{"compound": "Ba2CaTaO6", "space_group": "C2/m", "method": "r2SCAN+D3(BJ)-ATM", "atomic volume [A^3/atom]": 15.3}
{"compound": "TiLi", "space_group": "P4/nmm, No. 129", "method": "r2SCAN", "density of states within about 0.2 eV of the Fermi energy [states/eV per atom]": 0.829, "average Fermi velocity [10⁵ m/s]": 2.927, "intraband plasma frequency ωp (isotropic average) [eV]": 3.902, "intraband plasma frequency ωp (E ∥ ab) [eV]": 3.886, "Drude plasma energy ħω_p along the c axis [eV]": 3.934, "product of resistivity and electron mean free path, averaged over directions [10⁻¹⁶ Ω m²]": 12.63}